DFT results

compound; system; method; remark; result
amorphous gallium zinc oxide with an atomic Ga:Zn ratio of 5:1; "O atom (neighbours Ga at 1.82 Å (which has 3 O), Ga at 1.91 Å (5 O), Zn at 1.97 Å (5 O); 2.67 Å from the defect) at an O vacancy holding one H (charge 0; as H on metal; the missing O was bonded to 2 Ga and 1 Zn; nearest metals Ga at 1.7 Å, Ga at 1.8 Å, Zn at 2.4 Å, Ga at 2.9 Å and Ga at 3.1 Å)"; HSE06 on r²SCAN geometries; "not checked against measurements; a learned potential made the glass; this form is never the stable one in HSE06"; "¹⁷O isotropic hfcc -25.9 MHz; principal value of A(¹⁷O) with the smallest magnitude -13.4 MHz; ¹⁷O hyperfine coupling A_yy (intermediate-magnitude principal value) -14.2 MHz; ¹⁷O HFC tensor principal value of greatest magnitude -50.0 MHz"
CN on the mixed aluminum/rhodium-terminated RhAl (110) surface; -; rev-vdW-DF2; this method missed its lab check; formation energy relative to CH4(g), NH3(g) and H2(g) 2.22 eV
a single Cl adatom on bare α-Al2O3(0001); -; transition-state theory on rev-vdW-DF2 with r²SCAN+rVV10's prefactor; the same calculation in r2SCAN+rVV10 missed its lab check on barriers; "Γ_hop per path in the easiest direction at 25 °C 4.4e-07 s⁻¹; Γ_hop per path in the easiest direction at 100 °C 0.0027 s⁻¹; Γ_hop per path in the easiest direction at 250 °C 56 s⁻¹; Γ_hop per path in the easiest direction at 400 °C 14000 s⁻¹"
β-Si3N4(0001) with NH2 and NH coverages of 6.0 and 6.0 nm⁻²; "band of the rock of NH2 bonded to Si (the lower in wavenumber of 2 such; 2 modes per cell) at the reacting site after the step N-H* + SiMe3(NMe2) → N-SiMe2(NMe2)* + CH4, 1.5 nm² cell"; DFT (PBEsol); "such values missed their lab check in r2SCAN+rVV10; the product may have lower forms; less sure, as it couples to atoms that were held"; harmonic band position averaged over modes with intensities as weights 858 1/cm
m-hafnium oxide; C_O, on the O site with 3 Hf neighbours at a mean 2.08 Å, net spin 0 μB at charge +2 and 1 μB at charge +1, in a metastable form at charge +2; DD-r²SCAN; "one charge is never the lowest (negative U); the spin is unsure; a lower electronic state was found; the host also self-traps holes; such values missed their lab check"; 0 K emission peak width (FWHM) for capture of a VBM hole by the +1 charge state 0.56 eV
gaseous MoO2(OMe)2⁻; doublet, anion of: dimethoxodioxomolybdenum; ωB97X-D3(BJ); -; "shortest centre–ligand Mo–O bond distance 1.720 Å; maximum Mo–O distance (central atom to ligand) 1.965 Å; minimum O-Mo-O angle 90 degrees; maximum O-Mo-O angle 117 degrees"
amorphous InGaZnO4 of low density (5.24 g/cm³); 24 Ga atoms, defect-free, quenched sample 5; HSE06 on r²SCAN geometries; "such values missed their lab check; a learned potential made the glass"; "avg. ⁷¹Ga QCC magnitude (C_Q, all sites) 15.4 MHz; average absolute nuclear quadrupole coupling constant (C_Q) of ⁷¹Ga for the 23 sites with 4-fold oxygen coordination 15.5 MHz"
reaction Al(CH3)3* → Al(CH3)2* + CH3* on Al/Ni-terminated NiAl(110) precovered with 3.7 (Cp) per nm²; 1.64 nm² cell; harmonic transition-state theory on optB88-vdW//rev-vdW-DF2; "the same calculation in rev-vdW-DF2 missed its lab check on clean surfaces' barriers; it may split as it lands; the barrier may be too high, as the path starts above the reactants' lowest state; the saddle has no imaginary mode on a rigid slab; the saddle is mainly another motion than the bond's breaking; may be too fast, as any rise to the separated fragments isn't counted"; "log10 of the forward rate constant in s⁻¹ at 200 °C -2.8; log10 of the forward rate constant in s⁻¹ at 300 °C -0.6; log10 of the forward rate constant in s⁻¹ at 400 °C 1.0"